First-principles data

Formula	Space group	Functional	Result
La$_2$Pd$_5$Sb$_3$	Cmc2$_1$	r²SCAN	La 5d electron count per atom (filled states) 2.1; occupied La 5d band center relative to the Fermi level -2.65 eV; La 4f electron count per atom (filled states) 0.2; occupied La 4f band center relative to the Fermi level -1.89 eV; Pd 4d electron count per atom (filled states) 9.4; occupied Pd 4d band center relative to the Fermi level -3.08 eV
Cd2P3Cl	C2/c	r²SCAN	theoretical direct band gap 1.92 eV
PdCu$_4$Ga	P$\bar{3}$m1	r²SCAN	formation energy -0.14 eV/atom
HgTcF$_5$	C2/c	r²SCAN	V/N 15.3 Å³/atom